DFT results

r2SCAN ΔSCF on HSE06 geometries gives a Hf atom (bonded to 7 O at 1.94 to 2.53 Å and 1 H at 2.01 Å; bonded to the added H; 1.5 Å into the orthorhombic Hf0.5Zr0.5O2 from the interface) at interstitial H (charge -1; 3.4 Å into the orthorhombic Hf0.5Zr0.5O2 from the interface) in a stack of orthorhombic Hf₀.₅Zr₀.₅O₂(100)/amorphous SiO₂ stack (remark: atoms' shifts narrowly missed their lab check; one small model of the interface; the alloy is an ordered stand-in; the frozen core made Hf's shifts 21% too large in test molecules) a core-level Hf 4f binding-energy shift (relative to the same atom without the defect) of -0.48 eV.
DFT-HSE06 predicts that Al on B's site in cubic BAs (F-43m) has a distance from the Al atom to its nearest neighbour, As (charge 0) of 2.28 Å and a displacement of the Al atom from the lattice site (charge 0) of 0.01 Å.